crystal & case & theory & remark & quadrupole coupling C_Q of ⁷¹Ga [MHz] & field-gradient asymmetry η \\
\hline
amorphous InGaZnO4 of low density (5.53 g/cm³) & Ga atom (neighbours O at 1.83, 1.85 and 1.93 Å; H at 1.55 Å; nearest metal Ga at 2.73 Å; 1.55 Å from the defect) at an O vacancy holding one H (charge +1; as H on metal; the missing O was bonded to 3 In and 1 Ga; nearest metals Ga at 1.9 Å, In at 2.5 Å, In at 2.5 Å, In at 2.6 Å and Ga at 3.3 Å) & DFT (r2SCAN) & such values missed their lab check; a learned potential made the glass & -28.1 & 0.55 \\